First-principles data

RPBE on rescaled r2SCAN geometries (VASP) gives Ru-site Mo at the (111) ISF in Ru (ruthenium) [Fm$\bar{3}$m] (relative to its site in the bulk) (remark: not checked against measurements) a site energy (1.1 Å from the fault's middle, in hexagonal stacking) of -0.016 eV, a site energy (3.2 Å from the fault's middle, in cubic stacking) of 0.003 eV and a site energy (5.4 Å from the fault's middle, in cubic stacking) of -0.012 eV.
HSE06 on r2SCAN geometries (VASP) predicts that interstitial K at the (111) extrinsic stacking fault in Ge (germanium) [Fd$\bar{3}$m] (charge +1, relative to its lowest site in the bulk) (remark: not checked against measurements) has a site energy (0.4 Å from the fault's middle, beside 10 Ge) of -0.021 eV and a site energy (3.3 Å from the fault's middle, beside 6 Ge) of -1.267 eV.